DFT results

Al-terminated γ-TiAl(110) slab with Si in a subsurface interstitial position, indices of the four-atom cell, 1.5 Si atoms/nm², most stable site up to 2.15 Å deep | BEEF-vdW on rescaled rev-vdW-DF2 geometries (remark: the same calculation in rev-vdW-DF2 missed its lab check on pure metals; a whole plane shifted sideways, so it may depend on the slab's size; metastable, as a structure with a displaced host atom lies over 1 eV lower; reference state: metastable, as a structure with a displaced host atom lies lower) | energy relative to adsorbed Si: 1.95 eV